First-principles data

CdSbP (I212121) by DFT-LDA → formation energy 0.0 eV/atom